Mg2FeNbO6 (R3) by r2SCAN+U => mean Bader effective charge QB of Mg 1.76 e, mean Bader effective charge QB of Fe 1.93 e, mean Bader effective charge QB of Nb 2.85 e, mean Bader effective charge QB of O -1.38 e
Mg₄Rh₂CuAu (#166) by r²SCAN => mean Bader effective charge QB of Mg 1.59 e, mean Bader effective charge QB of Rh -1.79 e, mean Bader effective charge QB of Cu -1.04 e, mean Bader effective charge QB of Au -1.73 e
ScMn₆Sn₄Ge₂ (#38) by r²SCAN => mean Bader effective charge QB of Sc 1.47 e, mean Bader effective charge QB of Mn 0.33 e, mean Bader effective charge QB of Sn -0.60 e, mean Bader effective charge QB of Ge -0.53 e
TiMoF6 (C2/m) by r2SCAN+U => mean Bader effective charge QB of Ti 2.25 e, mean Bader effective charge QB of Mo 2.25 e, mean Bader effective charge QB of F -0.75 e
ordered Mg₀.₄Zn₀.₆ (#43) by r²SCAN => mean Bader effective charge QB of Mg 1.51 e, mean Bader effective charge QB of Zn -1.01 e
Sb₃Se₄ (#12) by r2SCAN+rVV10 => mean Bader effective charge QB of Sb 0.88 e, mean Bader effective charge QB of Se -0.66 e
C₄H₇O₃N (#7) by r2SCAN+rVV10 => mean Bader effective charge QB of C 0.81 e, mean Bader effective charge QB of H 0.27 e, mean Bader effective charge QB of O -1.26 e, mean Bader effective charge QB of N -1.36 e
Ag₂ZnSiTe₄ (#121) by r2SCAN+rVV10 => mean Bader effective charge QB of Ag 0.13 e, mean Bader effective charge QB of Zn 0.61 e, mean Bader effective charge QB of Si 0.88 e, mean Bader effective charge QB of Te -0.44 e
ordered W₀.₂₅Mo₀.₇₅ (#71) by r²SCAN => mean Bader effective charge QB of W -0.15 e, mean Bader effective charge QB of Mo 0.05 e
Mn₃Ti₃Sn₂O₁₆ (#8) by r2SCAN+U => mean Bader effective charge QB of Mn 2.00 e, mean Bader effective charge QB of Ti 2.38 e, mean Bader effective charge QB of Sn 2.60 e, mean Bader effective charge QB of O -1.15 e
MnFe6Ga6 (Immm) by r²SCAN => mean Bader effective charge QB of Mn 0.72 e, mean Bader effective charge QB of Fe -0.04 e, mean Bader effective charge QB of Ga -0.08 e
Ti₂Nb₄C₃S₃ (#15) by r²SCAN => mean Bader effective charge QB of Ti 1.63 e, mean Bader effective charge QB of Nb 1.57 e, mean Bader effective charge QB of C -1.92 e, mean Bader effective charge QB of S -1.26 e
VCr₃Pd₁₂ (#123) by r²SCAN => mean Bader effective charge QB of V 1.29 e, mean Bader effective charge QB of Cr 1.01 e, mean Bader effective charge QB of Pd -0.36 e
PtAu₂Sn₄ (#12) by r²SCAN => mean Bader effective charge QB of Pt -1.06 e, mean Bader effective charge QB of Au -0.81 e, mean Bader effective charge QB of Sn 0.67 e
YPd₃Zn₂ (#191) by r²SCAN => mean Bader effective charge QB of Y 1.82 e, mean Bader effective charge QB of Pd -0.72 e, mean Bader effective charge QB of Zn 0.17 e
ZrTe (#187) by r²SCAN => mean Bader effective charge QB of Zr 1.26 e, mean Bader effective charge QB of Te -1.26 e
Ca₂RhPdSn₄ (#38) by r²SCAN => mean Bader effective charge QB of Ca 1.38 e, mean Bader effective charge QB of Rh -1.14 e, mean Bader effective charge QB of Pd -1.05 e, mean Bader effective charge QB of Sn -0.14 e
K₂Pm₂ZrS₆ (#12) by r2SCAN+rVV10 => mean Bader effective charge QB of K 0.82 e, mean Bader effective charge QB of Pm 1.94 e, mean Bader effective charge QB of Zr 2.24 e, mean Bader effective charge QB of S -1.29 e
CsTlSiTe2S (C2/m) by r2SCAN+rVV10 => mean Bader effective charge QB of Cs 0.79 e, mean Bader effective charge QB of Tl 0.45 e, mean Bader effective charge QB of Si 1.71 e, mean Bader effective charge QB of Te -0.77 e, mean Bader effective charge QB of S -1.41 e
YNi₄Si (#65) by r²SCAN => mean Bader effective charge QB of Y 1.73 e, mean Bader effective charge QB of Ni -0.45 e, mean Bader effective charge QB of Si 0.06 e
YbMgGe (#62) by r²SCAN => mean Bader effective charge QB of Yb 1.28 e, mean Bader effective charge QB of Mg 1.46 e, mean Bader effective charge QB of Ge -2.74 e
In (#166) by r²SCAN => mean Bader effective charge QB of In 0.00 e
LaAcS3 (Pnma) by r2SCAN+rVV10 => mean Bader effective charge QB of La 1.92 e, mean Bader effective charge QB of Ac 2.06 e, mean Bader effective charge QB of S -1.33 e
LaVSi (#129) by r²SCAN => mean Bader effective charge QB of La 1.08 e, mean Bader effective charge QB of V 0.68 e, mean Bader effective charge QB of Si -1.76 e